Relaxed structures from a DFT study of these cases:
- the sublimation Yb2(C5H5)4(NH2)2(s) → Yb2(C5H5)4(NH2)2(g); molecular crystal
- the sublimation 1/2 Yb2(C5H5)4(NH2)2(s) → YbC10H12N(g); molecular crystal
- gaseous Yb2(C5H5)4(NH2)2 in the saturated vapor over solid Yb2(C5H5)4(NH2)2; molecular crystal
- gaseous YbC10H12N in the saturated vapor over solid Yb2(C5H5)4(NH2)2; molecular crystal
- gaseous YbC10H12N, the monomer of Yb2(C5H5)4(NH2)2

They can include metastable forms, forms that only their symmetry keeps from distorting, and reference structures, such as a clean host or a free molecule. Many lattices were held, and may come from another functional.

The crystal (Yb2(C5H5)4(NH2)2), relaxed in rev-vdW-DF2 with the lattice free:
{"group": "I222", "cell": {"a": 14.084, "b": 14.176, "c": 14.223}, "sites": [["C", "8k", 0.0129, 0.1128, 0.2341], ["C", "8k", 0.042, 0.1816, 0.3773], ["C", "8k", 0.0579, 0.1763, 0.6349], ["C", "8k", 0.0761, 0.1327, 0.723], ["C", "8k", 0.0858, 0.142, 0.2963], ["C", "8k", 0.1126, 0.233, 0.0162], ["C", "8k", 0.1216, 0.4576, 0.3192], ["C", "8k", 0.1348, 0.275, 0.9283], ["C", "8k", 0.1404, 0.4441, 0.6759], ["C", "8k", 0.1405, 0.2958, 0.0887], ["C", "8k", 0.1783, 0.3636, 0.9466], ["C", "8k", 0.1816, 0.3765, 0.0456], ["C", "8k", 0.2001, 0.409, 0.3592], ["C", "8k", 0.2304, 0.4317, 0.6323], ["C", "8k", 0.2325, 0.0226, 0.8884], ["H", "8k", 0.0014, 0.3502, 0.4426], ["H", "8k", 0.0237, 0.0799, 0.1658], ["H", "8k", 0.0579, 0.4987, 0.1494], ["H", "8k", 0.0581, 0.4243, 0.2908], ["H", "8k", 0.0791, 0.1645, 0.0266], ["H", "8k", 0.0795, 0.2102, 0.4378], ["H", "8k", 0.0948, 0.387, 0.7004], ["H", "8k", 0.1124, 0.2006, 0.5862], ["H", "8k", 0.1206, 0.2451, 0.8591], ["H", "8k", 0.132, 0.2843, 0.1641], ["H", "8k", 0.146, 0.1169, 0.752], ["H", "8k", 0.1507, 0.0576, 0.4993], ["H", "8k", 0.162, 0.1353, 0.2839], ["H", "8k", 0.1645, 0.0378, 0.9216], ["H", "8k", 0.2038, 0.4124, 0.893], ["H", "8k", 0.2073, 0.3328, 0.3664], ["H", "8k", 0.2101, 0.4373, 0.083], ["H", "8k", 0.2357, 0.1357, 0.1172], ["N", "4f", 0.1067, 0, 0.5], ["N", "4h", 0, 0.3939, 0.5], ["N", "4j", 0, 0.5, 0.1058], ["Yb", "4e", 0.1233, 0.5, 0.5], ["Yb", "4g", 0, 0.3774, 0], ["Yb", "4i", 0, 0, 0.3778]]}

A free molecule (20 C, 24 H, 2 N and 2 Yb atoms), relaxed in rev-vdW-DF2:
48
pbc="F F F"
H -2.573 1.522 1.64
H -3.354 -0.593 0.159
H -1.724 0.6 4.03
H -2.989 -2.824 1.632
H -2.021 -2.08 4.035
H 2.148 -2.642 0.183
H 2.929 -0.527 1.664
H 0.402 -4.087 1.646
H 1.666 -0.662 4.044
H 0.138 -2.884 4.045
H 3.354 0.593 -0.159
H 2.573 -1.522 -1.64
H 2.989 2.824 -1.632
H 1.724 -0.6 -4.03
H 2.021 2.08 -4.035
H -2.929 0.527 -1.664
H -2.148 2.642 -0.183
H -1.666 0.662 -4.044
H -0.402 4.087 -1.646
H -0.138 2.884 -4.045
H -0.149 1.95 1.163
H 1.379 1.381 1.17
H 0.149 -1.95 -1.163
H -1.379 -1.381 -1.17
C -2.53 0.478 1.94
C -2.939 -0.632 1.163
C -2.087 -0.007 3.201
C -2.752 -1.807 1.94
C -2.243 -1.416 3.204
C 1.802 -2.397 1.184
C 2.211 -1.287 1.961
C 0.885 -3.161 1.956
C 1.55 -1.361 3.217
C 0.747 -2.529 3.217
C 2.939 0.632 -1.163
C 2.53 -0.478 -1.94
C 2.752 1.807 -1.94
C 2.087 0.007 -3.201
C 2.243 1.416 -3.204
C -2.211 1.287 -1.961
C -1.802 2.397 -1.184
C -1.55 1.361 -3.217
C -0.885 3.161 -1.956
C -0.747 2.529 -3.217
N 0.436 1.18 0.826
N -0.436 -1.18 -0.826
Yb -0.343 -0.905 1.473
Yb 0.343 0.905 -1.473

A free molecule (20 C, 24 H, 2 N and 2 Yb atoms), relaxed in rev-vdW-DF2:
48
pbc="F F F"
H -3.643 -2.028 -0.013
H -3.156 0.559 0.574
H -3.368 -2.346 -2.674
H -2.579 1.843 -1.733
H -2.693 0.044 -3.738
H 1.145 -3.398 -0.438
H -1.024 -4.075 -1.89
H 2.404 -1.374 -1.712
H -1.09 -2.489 -4.076
H 1.019 -0.817 -3.96
H 2.342 -1.245 3.217
H 2.684 -1.747 0.588
H 2.968 1.337 3.661
H 3.523 0.535 -0.594
H 3.682 2.444 1.303
H -1.932 2.562 0.55
H -2.089 1.02 2.765
H 0.282 4.09 0.756
H 0.036 1.586 4.325
H 1.491 3.498 3.089
H -1.276 -1.058 1.566
H 0.113 -1.87 1.299
H 1.253 1.032 -1.601
H -0.09 1.895 -1.264
C -3.368 -1.251 -0.725
C -3.108 0.111 -0.415
C -3.228 -1.417 -2.125
C -2.803 0.783 -1.624
C -2.866 -0.162 -2.683
C 0.827 -2.925 -1.366
C -0.314 -3.285 -2.132
C 1.489 -1.866 -2.035
C -0.345 -2.456 -3.284
C 0.762 -1.575 -3.221
C 2.662 -0.526 2.464
C 2.838 -0.789 1.079
C 2.995 0.831 2.699
C 3.276 0.408 0.459
C 3.363 1.414 1.457
C -1.22 2.544 1.372
C -1.301 1.734 2.532
C -0.056 3.352 1.482
C -0.184 2.033 3.357
C 0.578 3.043 2.71
N -0.412 -1.038 1.016
N 0.412 1.038 -1.016
Yb -0.829 -0.899 -1.255
Yb 0.829 0.899 1.255

A free molecule (10 C, 12 H, 1 N and 1 Yb atoms), relaxed in rev-vdW-DF2:
24
pbc="F F F"
H 0.884 2.356 -1.969
H 0.763 1.033 -2.926
H -1.158 -1.255 -2.89
H 1.434 -1.833 -2.419
H -2.539 -1.684 -0.604
H 1.659 -2.621 0.159
H -0.795 -2.521 1.277
H 1.847 2.674 0.841
H -0.745 3.252 0.37
H 1.941 0.453 2.382
H -2.257 1.39 1.619
H -0.595 -0.34 2.854
N 0.66 1.359 -1.963
C -0.74 -1.595 -1.944
C 0.623 -1.899 -1.697
C -1.465 -1.808 -0.737
C 0.743 -2.301 -0.336
C -0.549 -2.258 0.25
C 0.99 2.109 1.202
C -0.373 2.413 0.954
C 1.039 0.932 2.002
C -1.168 1.425 1.601
C -0.295 0.52 2.26
Yb 0.096 0.198 -0.286

A free molecule (10 C, 12 H, 1 N and 1 Yb atoms), relaxed in rev-vdW-DF2:
24
pbc="F F F"
H -2.244 -2.268 0.193
H -0.825 -3.067 0.36
H -1.057 1.526 -2.508
H -3.041 0.032 -1.44
H 0.132 2.887 -0.504
H -3.082 0.479 1.22
H -1.121 2.251 1.799
H 1.864 -2.596 -1.001
H 2.339 -0.134 -2.019
H 1.696 -2.37 1.682
H 2.453 1.608 0.039
H 2.066 0.23 2.326
N -1.231 -2.14 0.222
C -1.319 1.469 -1.452
C -2.372 0.692 -0.891
C -0.699 2.193 -0.4
C -2.393 0.927 0.507
C -1.352 1.849 0.813
C 1.962 -1.675 -0.429
C 2.199 -0.377 -0.966
C 1.875 -1.557 0.981
C 2.271 0.539 0.117
C 2.057 -0.186 1.319
Yb -0.18 -0.312 0.032

A free molecule (10 C, 12 H, 1 N and 1 Yb atoms), relaxed in rev-vdW-DF2:
24
pbc="F F F"
H 0.233 2.714 1.693
H 1.79 2.285 1.427
H 3.376 0.484 0.307
H 2.33 -1.681 1.528
H 2.336 0.629 -2.177
H 0.627 -2.875 -0.2
H 0.63 -1.446 -2.492
H -2.209 1.108 2.277
H -2.206 2.535 -0.012
H -2.145 -1.516 1.626
H -2.14 0.795 -2.081
H -2.09 -1.705 -1.066
N 0.823 2.006 1.252
C 2.656 -0.207 -0.125
C 2.097 -1.342 0.519
C 2.1 -0.127 -1.429
C 1.202 -1.97 -0.389
C 1.203 -1.218 -1.595
C -2.18 0.7 1.269
C -2.179 1.45 0.066
C -2.134 -0.681 0.926
C -2.132 0.534 -1.023
C -2.12 -0.782 -0.49
Yb 0.132 0.307 0.191
